First-principles data

NaSi$_{2}$N$_{3}$ [Cmc2$_{1}$, no. 36], uniaxial [010] strain of -2.4%, laterally clamped | PBEsol+D3 | calculated band gap 4.46 eV
TaRuCo$_{2}$ [P4/mmm, no. 123], +3% shear deformation between [001] and [110] | PBEsol | calculated band gap 0.00 eV